First-principles data

Formula, Symmetry, System, Theory, Remark, Result
Na₂MnSnSe₄, #81, "neutral interstitial copper atom (Cuᵢ), 32-site supercell", rMS-RPBEl, doubtful, M_tot per cell 0.333 μ_B; largest atomic spin magnetic moment 4.343 μ_B
Ir₂AuZn₃, #10, -, HSE06, -, incompressibility 191 GPa
Au2InSn, Pmmn, "(100) surface, 4.2 Å film", r2SCAN, -, mean nearest-neighbour (NN) spacing 2.836 Å; vertical distance between the film's topmost and bottommost nuclei 4.013 Å; smallest interatomic separation 2.823 Å
WMoGe₄, #65, "neutral molybdenum-site vacancy (V_Mo), 36-atom supercell, referenced to the pure elements", r2SCAN, -, defect formation enthalpy ΔHf 2.07 eV